formula, space group, system, theory, remark, result
alpha-quartz silica, -, "carbon incorporated on the oxygen sublattice neighboring hydrogen at an interstitial site, charge 0, spin 1/2, about C1 symmetry, nucleus: C with 1 H at 1.08 Å and 2 Si at 1.80 Å, part of the defect and with the most spin", r²SCAN on HSE06 geometries, -, net spin on the atom (in its Voronoi cell) 0.783 electrons
beta-Si3N4, P63/m, "N on Si's site, charge -2, spin 1/2, about C1 symmetry, nucleus: Si with 4 N at 1.72 to 1.77 Å, 2.8 Å from the atom with the most spin", r²SCAN on HSE06 geometries, -, net spin on the atom (in its Voronoi cell) 0.015 electrons
monoclinic hafnium oxide, -, "molybdenum incorporated on the hafnium sublattice, charge -1, spin 3/2, about C1 symmetry, nucleus: Mo with 6 O at 2.02 to 2.24 Å, part of the defect and with the most spin", r²SCAN on HSE06 geometries, -, net spin on the atom (in its Voronoi cell) 2.398 electrons
4H-silicon carbide, P63mc, "boron incorporated on the carbon sublattice, 4H polytype, charge 0, spin 1/2, on the quasi-cubic site of C, about C1 symmetry, nucleus: Si with 4 C at 1.88 to 1.90 Å, 4.77 Å from the atom with the most spin, mean of 2 alike", PBEsol on HSE06 geometries, -, net spin on the atom (in its Voronoi cell) 0.013 electrons
diamond cubic Si, Fd-3m, "interstitial Y, charge 0, spin 3/2, about Td symmetry, nucleus: Si with 4 Si at 2.35 to 2.36 Å, 8.07 Å from the atom with the most spin, mean of 24 alike", HSE06, the ground state is unsure; probably depends on the cell's size, net spin on the atom (in its Voronoi cell) 0.007 electrons; net s spin on the atom (in its PAW sphere) 0.001 electrons
InP (indium phosphide), -, "phosphorus self-interstitial, charge 0, spin 1/2, about Cs symmetry, nucleus: P with 4 In at 2.53 to 2.56 Å, 4.93 Å from the atom with the most spin, mean of 2 alike", r²SCAN on HSE06 geometries, -, net spin on the atom (in its Voronoi cell) 0.030 electrons
InGaZnO4, P2/m, "Pt on Ga's site, Ga and Zn ordered in rows, charge 0, spin 1/2, about Cs symmetry, nucleus: Pt with 5 O at 2.02 to 2.18 Å, part of the defect and with the most spin", DD-PBE0 on HSE06 geometries, -, net spin on the atom (in its Voronoi cell) 0.607 electrons
monoclinic zirconia, -, "oxygen vacancy, charge -1, spin 1/2, on the O site with 4 Zr at a mean 2.21 Å, about C1 symmetry, nucleus: Zr with 7 O at 2.05 to 2.29 Å, 5.81 Å from the atom with the most spin", PBEsol on HSE06 geometries, -, net spin on the atom (in its Voronoi cell) 0.020 electrons
bixbyite indium oxide, -, "fluorine incorporated on the oxygen sublattice neighboring fluorine at an interstitial site, charge +1, spin 1/2, about C1 symmetry, nucleus: F with 3 In at 2.12 to 2.28 Å and 1 F at 2.41 Å, part of the defect, 4.31 Å from the atom with the most spin", PBEsol on HSE06 geometries, -, net spin on the atom (in its Voronoi cell) 0.000 electrons
Si2N2O (disilicon dinitride oxide), Cmc21, "antimony incorporated on the silicon sublattice, charge 0, spin 1/2, about C1 symmetry, nucleus: Si with 1 O at 1.64 Å and 3 N at 1.71 to 1.73 Å, 3.09 Å from the atom with the most spin", HSE06, -, net spin on the atom (in its Voronoi cell) 0.001 electrons; net s spin on the atom (in its PAW sphere) -0.001 electrons; net p spin on the atom (in its PAW sphere) -0.001 electrons; net d spin on the atom (in its PAW sphere) 0.001 electrons
GaAs (gallium arsenide), -, "phosphorus incorporated on the gallium sublattice, charge +1, spin 1/2, about C3v symmetry, nucleus: As with 4 Ga at 2.45 Å, 7.99 Å from the atom with the most spin, mean of 6 alike", HSE06, -, net spin on the atom (in its Voronoi cell) 0.003 electrons; net s spin on the atom (in its PAW sphere) 0.001 electrons
beta-Ga2O3, C2/m, "Cu on Ga's site, charge +1, spin 3/2, on the Ga site with 6 O at a mean 2.00 Å, about Cs symmetry, nucleus: Cu with 6 O at 1.94 to 2.03 Å, part of the defect and with the most spin", PBEsol on HSE06 geometries, not a gapped ground state in this method, net spin on the atom (in its Voronoi cell) 0.939 electrons
diamond-cubic Ge, Fd-3m, "N on Ge's site, at the measured lattice, charge 0, spin 1/2, about C3v symmetry, nucleus: Ge with 1 N at 2.12 Å and 3 Ge at 2.49 to 2.50 Å, with the most spin, mean of 3 alike", r²SCAN on HSE06 geometries, probably depends on the cell's size; sensitive to the k-mesh, net spin on the atom (in its Voronoi cell) 0.086 electrons
GaN (gallium nitride), -, "iron incorporated on the gallium sublattice neighboring a gallium vacancy, charge -2, spin 3, about C1 symmetry, nucleus: Fe with 4 N at 1.84 to 2.00 Å, part of the defect and with the most spin", r²SCAN on HSE06 geometries, -, net spin on the atom (in its Voronoi cell) 3.936 electrons
cassiterite (tin dioxide), -, "nitrogen incorporated on the oxygen sublattice, charge 0, spin 1/2, about C2v symmetry, nucleus: Sn with 6 O at 2.04 to 2.07 Å, 4.7 Å from the atom with the most spin", HSE06, -, net spin on the atom (in its Voronoi cell) -0.001 electrons